the aqueous conversion of [Cu(C2H4NO2)2(H2O)] (square pyramidal, doublet, ligand bound by 2 amine N and 2 carboxyl O) to [Cu(C2H4NO2)2] (square planar, doublet, ligand bound by 2 amine N and 2 carboxyl O), balanced by liquid water; ligand, in any protonation state: glycinate by LC-ωPBE-D3(BJ)/SMD//B3LYP-D4 with no outer waters (remark: not checked against measurements) -> ΔG° at 25 °C -2.4 kJ mol⁻¹
aqueous conversion of [NbO(NO3)(OH)2(H2O)2] (distorted octahedral, singlet, ligand bound by 1 O) to [NbO(NO3)(OH)2(H2O)] (octahedral, singlet, ligand bound by 2 O), balanced by liquid water; ligand, in any protonation state: nitrate by r2SCAN-D4/SMD//B3LYP-D4 with no outer waters (remark: not checked against measurements) -> ΔG° at 25 °C 0.5 kJ mol⁻¹
the aqueous conversion of [In(C3H2O4)(OH)(H2O)3] (octahedral, singlet, ligand bound by 2 carboxyl O) to [In(C3H2O4)(OH)(H2O)4] (octahedral, singlet, ligand bound by 1 carboxyl O), balanced by liquid water; ligand, in any protonation state: malonate by LC-ωPBE-D3(BJ)/SMD//B3LYP-D4 with no outer waters (remark: not checked against measurements) -> ΔG° at 25 °C 35.0 kJ mol⁻¹
the aqueous conversion of [Ni(C2O4)(OH)(H2O)3]⁻ (octahedral, triplet, ligand bound by 2 carboxyl O) to [Ni(C2O4)(OH)(H2O)2]⁻ (square pyramidal, triplet, ligand bound by 2 carboxyl O), balanced by liquid water; ligand, in any protonation state: oxalate by r2SCAN-D4/SMD//B3LYP-D4 with no outer waters (remark: not checked against measurements) -> ΔG° at 25 °C 15.6 kJ mol⁻¹